Calculated properties

With rVV10, we obtain for Hf4NbS8Te2 [P3m1] (+2% uniaxial strain along [11-20]) a density of states N(E) averaged over approximately EF ± 0.4 eV of 0.326 states/eV per atom, a strain energy per atom of 3.101 meV per atom and a uniaxial stress σ (positive in tension) of 2.061 GPa.

Calculations on tetragonal In2Ni3PdZr2 [P-4m2] with DFT-PBEsol yield a frequency of the lowest Γ-point optical mode (negative values denote imaginary frequencies) of 61.75 cm^-1.

With hybrid DFT (HSE06), we obtain for trigonal Co4NbTa [P-3m1] (P-3m1-type order, 62% pairs of dissimilar atoms) a magnetization M of 1.53 Bohr magnetons per atom.

Calculations on RuCo3NiAg3 [P1] (P1 order with 53% unlike pairs) with DFT-PBEsol yield a formation energy from the elements of 0.34 eV atom⁻¹.

With DFT (r2SCAN), we obtain for BaMgPH [P4/nmm] a Debye temperature (elastic) of 331.8 K.

With SCAN+rVV10, we obtain for monoclinic C20H8S2 [P2_1/c] an effective mass of electrons of 7.43 mₑ.

Calculations on GaB5P6 [P3m1] (+3% biaxial strain in the (10-10) plane) with SevenNet-l3i5 (machine-learned potential) yield a volume per atom of 13.1 Å³/atom.

Calculations on tetragonal Ag2CsPS4 [I-42m] with DFT-PBEsol yield a volume per atom of 23.3 Å³/atom.

With DFT-PBEsol, we obtain for cubic PTa [Fm-3m] a density of states N(E) averaged over approximately EF ± 0.2 eV of 0.661 states/eV per atom, a mean Fermi speed of 7.363 10⁵ m/s, a modulus of rigidity (Hill average) of 81.37 GPa, an isotropic Young's modulus in the Voigt–Reuss–Hill (VRH) scheme of 214.9 GPa, an E − E(I41md) of 536.1 meV per atom and an isotropic Poisson ratio (VRH) of 0.321.

Calculations on monoclinic BaCuSe3Sn [P2_1/m] (-2% equibiaxial strain in (010)) with DFT-PBEsol yield a volume per atom of 25.5 Å³/atom.

With PET-OMat-S (machine-learned potential), we obtain for trigonal Ge2Ni3Pd [P3m1] a formation energy from the elements of -0.28 eV atom⁻¹.

With r2SCAN-L, we obtain for cubic Cu3Pt [Pm-3m] (uniaxial strain ε = +3% along [110]) a density of states N(E) averaged over approximately EF ± 0.2 eV of 0.410 states/eV per atom.

With hybrid DFT (HSE06), we obtain for monoclinic AgSSeY [P2_1] (at p = 2 GPa) a cell parameter a of 4.130 angstrom, a unit cell dimension b of 6.602 angstrom, a length of lattice vector c of 6.601 angstrom, a mass density of 5.681 g/cc, a mean distance to the closest neighbouring atom of 2.650 angstrom and a shortest Y nearest-neighbour distance of 2.717 angstrom.

With SevenNet-l3i5 (machine-learned potential), we obtain for orthorhombic Co4Ge4Nb3 [Immm] a K0 of 196 GPa.

Calculations on orthorhombic AlB2V2 [Cmmm] with PBEsol+DMFT yield a calculated energy gap of 0.00 eV.

Calculations on Ba3In2O6 [I4/mmm] (-1.5% uniaxial strain along [100]) with DFT-PBEsol yield a harmonic average of the effective mass of holes over crystal directions of 0.954 mₑ, a strain energy per atom of 0.709 meV per atom and a uniaxial stress σ (positive in tension) of -0.794 GPa.

With SevenNet-l3i5 (machine-learned potential), we obtain for NiCr2SnO6 [R3] (+1.5% biaxial strain in the (11-20) plane) a strain energy per atom of 3.928 meV per atom and an average of the two in-plane principal stresses (tension taken as positive) of 3.829 GPa.

Calculations on monoclinic CaGe2O7Ti [C2] with EV93 (remark: doubtful) yield a harmonic average of the effective mass of holes over crystal directions of 2.530 mₑ.

With DFT (r2SCAN), we obtain for Sc4RuCo [I422] (at 4 GPa) a calculated energy gap of 0.00 eV.

With DFT (r2SCAN), we obtain for tetragonal Cu3Fe7Ni2Pd2 [P4mm] a density of states N(E) averaged over approximately EF ± 0.4 eV of 0.614 states/eV per atom, a spin polarisation in the vicinity of the Fermi level of -56.37 % and a largest local magnetic moment (spin contribution) of 2.970 μB.

With HSE06+D3(BJ), we obtain for 1T-Sc2CCl2 [P-3m1] an effective mass of electrons of 0.52 mₑ.

With DFT (r2SCAN), we obtain for rhombohedral AsCuK2PRb3 [R-3m] (R-3m-type order, 100% pairs of dissimilar atoms) a ΔE relative to the R3m configuration of 0.023 meV per atom.

With PBEsol+DMFT, we obtain for rhombohedral Cl6NiSn [R-3] a largest local d moment surviving at long times in the paramagnet of 1.863 μB and a maximum instantaneous local moment of a d shell of 1.903 μB.

With PET-OMAD-S (machine-learned potential), we obtain for tetragonal Cu2LiSc3 [P4/mmm] an elastic constant C44 of 40.61 GPa, an isotropic Poisson ratio (VRH) of 0.271, a longitudinal sound speed in the polycrystalline material of 4.716 km s⁻¹, an isotropic aggregate VS of 2.642 km s⁻¹ and a Debye temperature (elastic) of 335.2 K.